{"compound": "Cs4Ca4AsPSb2", "space_group": "I4mm", "method": "r2SCAN0", "enthalpy of mixing ΔH_mix from the P4mm end members Cs2Ca2AsSb and Cs2Ca2PSb [meV per atom]": -0.179}